Calculated properties

* wurtzite gallium nitride, As at the N position paired with Be at the Ga position (As_N–Be_Ga), charge 0, spin 1/2, about Cs symmetry, nucleus: Ga with 4 N at 1.94 to 1.95 Å, 4.77 Å from the atom with the most spin, mean of 2 alike: PBEsol on HSE06 geometries (remark: the sign means little, as η is near 1) CQ(⁶⁹Ga) 2.94 MHz
* β-gallium oxide, Be at the Ga position paired with Li at the Ga position (Be_Ga–Li_Ga), charge 0, spin 1/2, on the Ga site with 4 O at a mean 1.84 Å and the Ga site with 4 O at a mean 1.84 Å, about C1 symmetry, nucleus: Ga with 4 O at 1.82 to 1.86 Å, 3.14 Å from the atom with the most spin: DD-PBE0 on HSE06 geometries CQ(⁶⁹Ga) 19.0 MHz, N↑ − N↓ in the atom's Voronoi cell -0.004 electrons